DFT results

TiP-type HfAs by r2SCAN+rVV10 => spin polarization of the current (negative for minority spin) 0.00 %, rms electron velocity at the Fermi level 4.86 10⁵ m/s, lowest intraband plasma frequency over all polarization directions 2.36 eV, ρλ figure of merit 27.9 10⁻¹⁶ Ω m², (ρλ)_min (best transport axis) 24.1 10⁻¹⁶ Ω m², worst-axis ρλ product 40.8 10⁻¹⁶ Ω m²